Calculated properties

* orthorhombic copper aluminum ditelluride (CuAlTe$_2$) [Pmc2$_1$]: hybrid DFT (HSE06) calculated E$_g$ 1.75 eV [experiment: CuAlTe2 (I-42d): band gap 2.06 eV (approximate)]
* monoclinic Sc$_2$CuLiSe$_4$ [Pm]: an optimally tuned hybrid (PBE-based) tuned percentage of short-range HF exchange 33.1 %, Wannier function spread (tuning orbital) 2.47 Å²
* monoclinic ordered Ga$_{0.5}$Al$_{0.5}$Te [Cm], (20-1) surface: r2SCAN+rVV10 specific surface energy 0.12 J/m^2
* orthorhombic magnesium silicon nitride (MgSiN$_2$) [Pmc2$_1$]: DFT (r2SCAN) mass per unit volume 3.16 g/cm^3, E$_{compound}$ − E$_{competing}$ phases 73 meV/atom, energy of cohesion 5.29 eV/atom [experiment: MgSiN2 (Pna21): density 3140 kg/m³ (ceramic, 300 K)]
* orthorhombic zinc sulfide (ZnS) [Cmcm]: rev-vdW-DF2 calculated E$_g$ (direct) 2.06 eV [experiment: ZnS (cubic, F-43m): band gap 3.68 eV (298 K)]
* Ac2S3 [I-42d], (001) surface: HSE06, as a correction to r2SCAN HSE06 ionization potential of the most stable surface 5.09 eV, electron affinity (EA) from the HSE06 hybrid functional 1.95 eV
* CsSr3Mg7Al9N16 [P1], (100) surface: DFT (r2SCAN) (remark: may be polar) specific surface energy 1.24 J/m^2
* tetragonal Pd$_4$LaBaGeSi$_3$ [P4/mmm]: DFT (r2SCAN) volume 19.9 Å³ per atom
* orthorhombic MoWZr [Imma]: DFT (PBEsol) mass per unit volume 11.41 g/cm^3, E$_{compound}$ − E$_{competing}$ phases 2 meV/atom, D(E$_F$) 0.49 per eV per atom
* monoclinic WTeO$_6$ [P2$_1$/c], element: O: r2SCAN+U E$_f$(V_O) at the surface -0.19 eV
* trigonal Zr$_7$Sc$_{14}$Ba$_4$C$_{14}$ [P-3]: DFT (r2SCAN) mass per unit volume 3.95 g/cm^3, energy of cohesion 6.04 eV/atom, D(E$_F$) 0.47 per eV per atom
* orthorhombic Sn$_3$Yb$_9$Na$_2$O$_4$ [Cmmm]: r2SCAN+rVV10 (remark: the magnetic order is undecided) maximum local magnetic moment 0.10 μ_B, net magnetization 0.01 T, absolute spin polarisation at the Fermi level 52 %, energy of the lowest non-ferromagnetic order relative to the ferromagnetic state 0.0 meV per magnetic atom
* hexagonal Ga$_2$Nb$_5$C$_4$ [P6$_3$/mmc]: DFT (r2SCAN) magnetic moment 0.00 μB/atom
* tetragonal InOs$_3$Sc$_4$ [P4/mmm], (100) surface: DFT (r2SCAN) work function Φ 3.93 eV
* orthorhombic CsBa$_3$CN$_5$F$_4$ [Cmme]: r2SCAN+rVV10 modulus of rigidity 16 GPa, Young's modulus 43 GPa
* Sr4GeSi3O8(OH)8 [P2], carriers: electrons: HSE06 with spin-orbit coupling where it matters, at 300 K m*$_{DOS}$,e (HSE06) 0.47 m0
* orthorhombic Ga$_3$Pt$_5$ [Pbam]: DFT (r2SCAN) mass per unit volume 16.52 g/cm^3, E$_{compound}$ − E$_{competing}$ phases 21 meV/atom, energy of cohesion 5.21 eV/atom, D(E$_F$) 0.29 per eV per atom
* Mg4TeSe3 [R-3m]: DFT (r2SCAN) modulus of rigidity 42 GPa, Young's modulus 103 GPa
* HfRe2N6 [C2/c]: r2SCAN+rVV10 volume 15.3 Å³ per atom
* Ca3MgZrO6 [R-3c]: hybrid DFT (HSE06) calculated E$_g$ (direct) 5.85 eV
* orthorhombic AuNb$_2$B [Cmcm]: DFT (r2SCAN) volume 14.5 Å³ per atom
* trigonal Ge$_2$As$_2$Te$_5$ [P-3m1]: rev-vdW-DF2 magnetic moment 0.00 μB/atom
* orthorhombic Ca$_4$SiTe$_2$ [Pnma]: DFT (r2SCAN) magnetic moment 0.00 μB/atom
* tetragonal Ac$_3$Si$_6$N$_{11}$ [P4bm]: DFT (r2SCAN) magnetic moment 0.00 μB/atom
* ZrIrPt2 [P4/mmm]: DFT (PBEsol) calculated E$_g$ 0.00 eV
* weberite-type calcium pyroantimonate: hybrid DFT (HSE06) calculated E$_g$ (direct) 4.16 eV, mass per unit volume 5.19 g/cm^3, E$_{compound}$ − E$_{competing}$ phases -70 meV/atom
* AgInSnSe2S2 [Imma], (001) surface: DFT (r2SCAN) (remark: may be polar) specific surface energy 0.47 J/m^2
* hexagonal Al$_3$Nb$_2$MgSc [P-6m2]: DFT (r2SCAN) mass per unit volume 4.46 g/cm^3, E$_{compound}$ − E$_{competing}$ phases 86 meV/atom, energy of cohesion 4.49 eV/atom, D(E$_F$) 0.49 per eV per atom
* tetragonal BaNa$_2$GeTe$_4$ [I-42m], (110) surface: r2SCAN+rVV10 specific surface energy 0.35 J/m^2
* delafossite silver ferrite [R-3m]: DFT (r2SCAN) magnetic moment 0.00 μB/atom
* FeGa4 [Im-3m], (110) surface: DFT (r2SCAN) work function Φ 4.19 eV
* BaZr6C3O6 [P-31m]: DFT (PBEsol) formation energy per atom -2.35 eV/atom